Computed values

Formula & Space group & Case & Method & Result \\
\hline
GaAlO3 & Cm, No. 8 & pressurized to 5 GPa & PBE & lattice parameter a 12.07 Å; b lattice parameter 2.986 Å; lattice parameter c 5.730 Å; mass density 4.791 g cm⁻³; mean nearest-neighbor separation 1.829 Å; minimum first-shell coordination distance d_min of Ga 1.828 Å \\
Ba2ZrTiO6 & P4/mmm, No. 123 & - & PBE & lattice parameter a 4.153 Å; lattice parameter c 8.235 Å; mass density 5.960 g cm⁻³; mean nearest-neighbor separation 2.200 Å; minimum first-shell coordination distance d_min of Ba 2.863 Å; maximum first-shell bond length around barium 2.986 Å \\
HfZrTi2Si8 & Cm & - & PBE & lattice parameter a 7.235 Å; b lattice parameter 7.242 Å; lattice parameter c 7.320 Å; mass density 5.274 g cm⁻³; mean nearest-neighbor separation 2.538 Å; angle β between the conventional lattice vectors a and c 104.3 deg \\
ordered Cd0.2Zn0.8Te & I-4m2, No. 119 & - & PBE & lattice parameter a 4.431 Å; lattice parameter c 31.38 Å; mass density 5.455 g cm⁻³; mean nearest-neighbor separation 2.700 Å; minimum first-shell coordination distance d_min of Te 2.681 Å; maximum first-shell bond length around tellurium 2.837 Å \\
NbWSe3Te & P3m1, No. 156 & (0001)-plane biaxial strain: +1.5% & PBE+D3(BJ) & lattice parameter a 3.437 Å; lattice parameter c 12.90 Å; mass density 8.067 g cm⁻³; mean nearest-neighbor separation 2.604 Å; minimum first-shell coordination distance d_min of W 2.566 Å; maximum first-shell bond length around tungsten 2.568 Å \\
PtPd2NiSi4 & Pm & +0.75% biaxial strain in the (001) plane & PBE & lattice parameter a 5.560 Å; b lattice parameter 3.529 Å; lattice parameter c 5.936 Å; mass density 8.253 g cm⁻³; mean nearest-neighbor separation 2.397 Å; minimum first-shell coordination distance d_min of Ni 2.362 Å \\
RbInHf2O6 & I-42m, No. 121 & pressurized to 4 GPa & PBE & lattice parameter a 5.641 Å; lattice parameter c 8.232 Å; mass density 8.282 g cm⁻³; mean nearest-neighbor separation 2.167 Å; avg. NN distance at the Hf site (6 neighbors) 2.091 Å \\
SnWO5 & Pmn21, No. 31 & pressurized to 9 GPa & r2SCAN & lattice parameter a 3.758 Å; b lattice parameter 3.822 Å; lattice parameter c 13.10 Å; mass density 6.755 g cm⁻³; mean nearest-neighbor separation 1.865 Å; minimum first-shell coordination distance d_min of Sn 1.908 Å \\
MoSeTe & P3m1 & - & PBE+D3(BJ) & lattice parameter a 3.385 Å; lattice parameter c 26.43 Å; mass density 7.662 g cm⁻³; mean nearest-neighbor separation 2.611 Å; minimum first-shell coordination distance d_min of Mo 2.541 Å; maximum first-shell bond length around molybdenum 2.708 Å \\
WNbS3Te & P3m1, No. 156 & (0001)-plane biaxial strain: +1.6% & PBE+D3(BJ) & lattice parameter a 3.282 Å; lattice parameter c 12.61 Å; mass density 7.069 g cm⁻³; mean nearest-neighbor separation 2.494 Å; minimum first-shell coordination distance d_min of W 2.436 Å; maximum first-shell bond length around tungsten 2.437 Å \\
HfMoN2 & P-6m2, No. 187 & (11-20)-plane biaxial strain: +0.5% & PBEsol & lattice parameter a 2.987 Å; lattice parameter c 5.538 Å; mass density 11.79 g cm⁻³; mean nearest-neighbor separation 2.181 Å; minimum first-shell coordination distance d_min of Hf 2.258 Å; maximum first-shell bond length around hafnium 2.262 Å \\
Tb3Co6Sn5 & Immm, No. 71 & - & PBE & lattice parameter a 4.304 Å; b lattice parameter 9.718 Å; lattice parameter c 12.39 Å \\